First-principles data

formula  space group  functional  result
ZnRuNi₂  P4/mmm, no. 123  r²SCAN  imaginary part of the interband dielectric function at 0.5 eV 99; imaginary part of the interband dielectric function at 0.75 eV 80; imaginary part of the interband dielectric function at 1 eV 59; imaginary part of the interband dielectric function at 1.25 eV 44; imaginary part of the interband dielectric function at 1.5 eV 34; imaginary part of the interband dielectric function at 2 eV 33
MoTm₂O₆  C2/c, no. 15  r²SCAN  electron effective mass at 4° from the c axis 3.9 m0; me* (4° from a*) 30 m0; me* along b 50 m0